{"formula": "Ag2RhTi", "sg": "#139", "xc": "LDA", "formation energy [eV per atom]": -0.2}
{"formula": "HfS2 (hafnium disulfide)", "sg": "#12", "xc": "r²SCAN", "formation energy [eV per atom]": -1.8}
{"formula": "NbRhCo2Ni2", "sg": "Imm2", "xc": "r²SCAN", "formation energy [eV per atom]": -0.2}
{"formula": "half-Heusler RuTaSb", "xc": "LAK", "formation energy [eV per atom]": -0.5}
{"formula": "TiMgN2", "sg": "#59", "xc": "PBEsol", "formation energy [eV per atom]": -1.2}
{"formula": "CaC6", "sg": "R-3m", "xc": "vdW-DF3-opt1", "formation energy [eV per atom]": -0.1}
{"formula": "CoCu2Al3", "sg": "C2/m", "xc": "PBEsol", "formation energy [eV per atom]": -0.3}
{"formula": "Cu2Mg2Ca3As4", "sg": "#164", "xc": "HSE06", "formation energy [eV per atom]": -1.0}
{"formula": "VTe2", "sg": "P-3m1", "xc": "BEEF-vdW", "remark": "doubtful: it relaxed to a cell whose proportions differ from the given one's by over 8%", "formation energy [eV per atom]": -0.3}
{"formula": "HfBaSb2O8", "sg": "#12", "xc": "SevenNet-0+D3(BJ) (machine-learned potential)", "formation energy [eV per atom]": -2.2}
{"formula": "InAuRb2Br4", "sg": "#10", "xc": "r²SCAN", "formation energy [eV per atom]": -1.2}
{"formula": "TiRuNi2", "sg": "P4/mmm", "xc": "r²SCAN", "formation energy [eV per atom]": -0.4}